First-principles data

HSE06 hybrid DFT predicts that a Ge vacancy near the interface of SiO2 on Si0.75Ge0.25(110) strained to Si (4.8 Å into the Si0.75Ge0.25 from interface 1, at a site bonded to 1 Ge + 3 Si) (remark: one site in one model; one charge is only metastable; a nearby site is lower; a lower state of another sort isn't counted; this method missed its lab check) has a vertical trap level above EV of Si0.75Ge0.25, charge state +1 → 0 of -0.06 eV, a relaxation energy after the vertical transition from charge +1 to 0 of 0.28 eV and a ΔQ = (Σ mi ΔR_i²)^½ between charge states +1 and 0 of 6.7 amu^½ Å.